DFT results

PBEsol predicts that the polar Pca2₁ phase of Hf$_{0.5}$Zr$_{0.5}$O$_{2}$ with 6.25 cat.% Gd and compensating vacancies on 1.56% of O sites (Hf$_{15}$Zr$_{15}$Gd$_{2}$O$_{63}$ SQS supercell, one configuration, matched to the polar phase's (001) plane at +3% biaxial strain, own lowest-energy orientation) (remark: not checked against measurements) has an energy relative to the polar Pca21 film of -22.9 meV per formula unit.
HISS predicts that a dangling bond of C3≡Si• type near the Al$_{2}$O$_{3}$/4H-SiC(0001) interface (0.8 Å into the 4H-SiC from interface 1, the Si face, (0001), of 4H-SiC against Al2O3, total charge 0, reaction: Si• + H2 → Si-H + H) (remark: one path at one site in one model; the same calculation in HSE06 missed its lab check) has an energy of the initial state relative to the neutral dangling bond alone and H2 in the gas of 0.20 eV, an energy of the transition state relative to the neutral dangling bond alone and H2 in the gas of 0.75 eV, an energy of the final state relative to the neutral dangling bond alone and H2 in the gas of 0.65 eV and a reaction energy from separated reactants to separated products of 0.56 eV.
r2SCAN predicts that an O vacancy (charge +1; the missing O was bonded to 2 Ga and 1 Zn; nearest metals Zn at 1.9 Å, Ga at 2.1 Å, Ga at 2.3 Å, Ga at 3.5 Å and Zn at 3.8 Å) in amorphous GaZnO_x (Ga/Zn = 2/1) (remark: not checked against measurements; a learned potential made the glass; this form is never the stable one in HSE06) has a standard deviation of the whole ESR pattern from In, Ga and H hyperfine splittings of 59.4 mT, a standard deviation of the whole ESR pattern from In, Ga and H hyperfine splittings (without the nucleus that adds most) of 2.8 mT and a participation ratio of the spin (as a share of a cell of about 170 atoms) of 0.042.
r²SCAN+rVV10 gives the reaction O-[C3H9Si]* + HfCpCl3 → O-Hf(C5H5)Cl2* + [C3H9Si]Cl (HfCpCl3 = trichloro(cyclopentadienyl)hafnium) at a full inhibitor layer of (dimethylamino)trimethylsilane (bound by SiMe3(NMe2) + H* → SiC3H9* + C2H7N; 2.5 per nm²) on amorphous HfO$_{2}$ film surface with an areal OH density of 6.7/nm² (supercell area of 1.19 nm²) (remark: not checked against measurements; from a constrained structure, not a true saddle; one patch of a glass that a learned potential made; the products lie above the transition state) a transition-state energy (relative to the separated reactants) of -0.04 eV.
B3LYP-D4/C-PCM gives the first transition state in the aqueous cleavage of the B-O bond of [B(OH)2(OOH)-OH]⁻ by H2O2 (keeping its O-O bond) (3 further explicit waters, etchant at 1 mol/L, dissociative path; at this point: B-O breaks and H transfer) a B-O distance (bond to the leaving group) of 2.047 Å and a magnitude of the imaginary frequency of 219 cm-1.
transition-state theory on r²SCAN+rVV10 gives the reaction O-[C5H13O2Si]* + MoO2Cl2 → O-MoOCl2(O[C5H13O2Si])* at a full inhibitor layer of trimethoxy(propyl)silane (bound by Si(nPr)(OMe)3 + H* → SiC5H13O2* + CH4O; 2.0 per nm²) on amorphous TiO$_{2}$ film surface with an areal OH density of 4.1/nm² (10 Pa gas pressure, 1.46 nm² cell) (remark: not checked against measurements; an unconfirmed saddle; one patch of a glass that a learned potential made; the product can fall back, so it assumes a further step that takes 1 s; with estimated vibrations) a log10 of the net rate per site in s⁻¹, ignoring competing reactions (250 °C) of -8.6, a log10 of the net rate per site in s⁻¹, ignoring competing reactions (400 °C) of -9.8 and a log10 of the net rate per site in s⁻¹, ignoring competing reactions (550 °C) of -10.5.
B2GP-PLYP-D3(BJ)//ωB97X-D3(BJ) gives dissociative electron attachment to gas-phase SnH$_{3}$(NiPr$_{2}$) forming NiPr$_{2}$⁻ and SnH$_{3}$ (remark: not checked against measurements) a thermochemical threshold energy at 0 K of 1.83 eV.
ωB97M(2) with measured sublimation enthalpies predicts that the reaction Mo(C6H6)2(g) + 3 (CH3)2NNH2(g) → Mo(s) + 3 CH3NCH2(g) + 9/2 C2H4(g) + 3 HCN(g) (remark: the same calculation in ωB97M-V missed its lab check) has a reaction enthalpy at 298 K of 3.81 eV.
ωB97M-V/SMD//B3LYP-D4 predicts that the aqueous reaction Si(NH$_{2}$)$_{2}$F-NHSiH$_{3}$ + HF$_{2}$⁻ (Si–N scission, SiN_x cluster model) (2 additional explicit water molecules, 1 M etchant, associative mechanism) (remark: this method missed its lab check; in ωB97M-V/SMD it lies below a neighboring minimum, so is no barrier from that side) has a Gibbs energy of the fourth transition state relative to the separated reactants (H transfer, 25 °C) of 9.4 kJ/mol.
r²SCAN+rVV10 predicts that a free-standing (110) film of 8 cation layers cut from polar orthorhombic (Pca21) ZrO2 (polar axis c, with 3 × (O added as a peroxide) on each face per 37 Å² cell) (remark: not checked against measurements) has an effective coordination number in cation layer 1 (counted from the surface, mean of both faces) of 6.7, an effective coordination number in cation layer 2 (counted from the surface, mean of both faces) of 6.9, an effective coordination number in cation layer 3 (counted from the surface, mean of both faces) of 6.8 and an effective coordination number in cation layer 4 (counted from the surface, mean of both faces) of 6.7.
PBE0-D3(BJ)/SMD//B3LYP-D4 predicts that the aqueous cleavage of the Si-N bond of Si(NH2)3-NH2 (a cluster model of silicon nitride) by HF with acetic acid (3 further explicit waters, etchant at 1 mol/L, its parts already together, associative path) (remark: this method missed its lab check; ωB97M-V's Si-N barriers are far below those from measured etch rates) has a Gibbs energy barrier at 25 °C (largest rise from the reactants or any minimum reached first, even off the path) of 41.4 kJ/mol and a log10 of the Eyring rate per bond in s⁻¹ (25 °C, 1 mol/L of preassociated etchant) of 5.5.
RPBE on rev-vdW-DF2 geometries predicts that one Bi atom on defect-free freestanding single-layer 1H-TaS$_{2}$ (remark: the same calculation in r2SCAN+rVV10 missed its lab check) has a binding energy (at its deepest site, against the free atom, positive if bound) of 1.44 eV and an energy relative to the free atom (at the transition state for passing through) of 4.27 eV.
r2SCAN gives monoclinic (P21/c) HfO2 with Gd on 6.25% of the cation sites and compensating vacancies on 1.56% of the O sites (clamped to the polar phase's (001) plane at 0% biaxial strain, in its own lowest orientation, one quasi-random Hf30Gd2O63 cell) (remark: not checked against measurements) a mean static permittivity (at fixed strain) of 17.5, a static permittivity normal to the film (at fixed strain, with its long axis along the film's normal and its twofold axis in the film's plane) of 15.1, a mean optical permittivity of 4.51, a lowest principal static permittivity (at fixed strain) of 14.7, a middle principal static permittivity (at fixed strain) of 18.7 and a highest principal static permittivity (at fixed strain) of 19.1.
r²SCAN+rVV10 gives one Br atom on free-standing monolayer h-BN with a four-atom hole (one N and its three neighbours) whose 6 rim atoms are replaced by O (at a site away from the opening) a distance from the sheet's mid-plane of 2.73 Å, a lateral distance from the defect's centre of 4.96 Å and a shortest distance from the guest Br to the sheet's N of 2.70 Å.
rev-vdW-DF2//PBE0-D3(BJ) predicts that the gas-phase reaction Al(N(CH3)2)2(hfac) → AlH(N(CH3)2)(hfac) + CH3NCH2 (hfac: hexafluoroacetylacetonate) (remark: not checked against measurements) has a reaction enthalpy at 298 K of 154.3 kJ/mol.
rev-vdW-DF2 gives the reaction Rh(C2H4)2(Cp)* → Rh(C2H4)(Cp)* + C2H4* on Rh(111) (remark: this method missed its lab check; a lower path, on which other bonds change too, may exist) an activation barrier from the adsorbed reactant of 1.56 eV and an energy of the transition state relative to the gas-phase reactant of 0.16 eV.